Calculated properties

NaNS2O4F2 in P21/c, #14
functional: DFT-r2SCAN
density of states effective mass for electrons: 0.64 m_e
effective density of states in the conduction band at 300 K: 1.3e+19 cm^-3
energy distance from the lowest conduction band to the next: 0.68 eV
mh: 8.5 m_e
mdh*: 9.9 m_e
effective density of states in the valence band at 300 K: 7.8e+20 cm^-3

cristobalite-type PON in I212121, #24
functional: r2SCAN shifted to the HSE06 gap
energy at which direct absorption first reaches 1 per micrometre: 7.26 eV
calculated E_onset − Eg: 0.52 eV
energy at which direct absorption first reaches 10 per micrometre: 7.68 eV
direct absorption coefficient at 589 nm: 0.00 per μm
ideal solar cell efficiency η (thickness L = 0.5 μm, direct absorption): 0.0 %

ordered Ga0.3Al0.7 in C2/m, #12
functional: DFT-r2SCAN
real part of the dielectric constant at a wavelength of 633 nm: -61
imaginary part of the relative permittivity at 633 nm: 28

barium copper palladium fluoride BaCuPdF6 in C2, #5
functional: r2SCAN+U
minimum Cu–F interatomic distance: 1.94 Å
minimum Pd–F interatomic distance: 2.14 Å
minimum Ba–F interatomic distance: 2.58 Å

KNaS2O7 in P-1
functional: DFT-r2SCAN
stiffness coefficient c11: 64.6 GPa
stiffness coefficient c12: 17.9 GPa
stiffness coefficient c13: 12.2 GPa
stiffness coefficient c22: 52.4 GPa
stiffness coefficient c23: 12.7 GPa
stiffness coefficient c33: 48.3 GPa

titanium iron phosphide Ti6FeP2 in P-62m, #189
functional: DFT-r2SCAN
mean Bader charge on titanium atoms: 1.06 e
mean Bader charge on iron atoms: -2.33 e
mean Bader charge on phosphorus atoms: -2.03 e

Ba-Ca-Zn-Sn compound BaCaZnSn in F-43m, #216
functional: DFT-r2SCAN
density of states effective mass for electrons: 1.5 m_e
effective density of states in the conduction band at 300 K: 4.6e+19 cm^-3
energy distance from the lowest conduction band to the next: 0.60 eV
mh: 0.25 m_e
mdh*: 1.6 m_e
effective density of states in the valence band at 300 K: 5.2e+19 cm^-3

Ba2(BO3)I in P-3m1
functional: DFT-r2SCAN
calculated bandgap energy: 4.36 eV

LiMn(HPO4)2 in P21212
functional: r2SCAN+U
main component Vzz of the EFG tensor at Li: 0.143 ×10²¹ V/m²
(Vxx − Vyy)/Vzz at the Li site: 0.51
magnitude of the Li quadrupole coupling constant: 0.139 MHz
highest zero-field quadrupole resonance frequency of the Li nuclei: 0.072 MHz
main component Vzz of the EFG tensor at Mn: -3.03 ×10²¹ V/m²
(Vxx − Vyy)/Vzz at the Mn site: 0.43

barium selenide BaSe2 in Cm, #8
functional: r2SCAN + SOC
band gap Eg including spin-orbit coupling (r2SCAN): 1.38 eV

barium calcium zirconium oxide BaCaZr2O6 in Cmmm, #65
functional: DFT-r2SCAN
K/μ: 1.69
speed of longitudinal sound waves: 7.25 km s⁻¹
transverse sound velocity: 4.17 km s⁻¹
average sound speed v_avg: 4.63 km s⁻¹
θD: 570 K
minimal lattice thermal conductivity (k_min): 1.5 W/(m·K)

La-Rh-Ir compound La12RhIr6 in R-3, #148
functional: DFT-r2SCAN
ρλ along the worst axis: 39.9 ×10⁻¹⁶ Ω m²